Calculated properties

1. ZnAlSbTe [R3m, No. 160]: DD-RSH-CAM with spin-orbit coupling calculated energy gap 2.05 eV
2. Gd2Ge2O7 [P1]: DFT-r2SCAN (remark: the magnetic order is undecided) total magnetic moment per atom 0.00 μB per atom